Computed values

HSE06 gives Ta$_2$Rh$_2$In(001) surface [I4/mmm, tetragonal] (8.4 Å thick film) (remark: doubtful: it includes the strain energy of another functional's geometry) a surface energy of 4.04 J/m^2.
vdW-DF2 gives Co$_3$PdNi$_2$(101) surface [P4/mmm, tetragonal] (9.8 Å thick film) (remark: doubtful: it includes the strain energy of another functional's geometry) a surface energy of 1.64 J/m^2.